First-principles data

With r2SCAN, we obtain for AgAu2 (Immm) a bulk modulus of 136 GPa.
With r2SCAN, we obtain for SrScSi (P4/nmm) a bulk modulus of 46 GPa.
With r2SCAN, we obtain for Sc<sub>4</sub>GeN<sub>3</sub> (P6<sub>3</sub>/mmc) a bulk modulus of 162 GPa.
Calculations on Pd<sub>5</sub>Sc (Cmmm) with r2SCAN yield a bulk modulus of 167 GPa.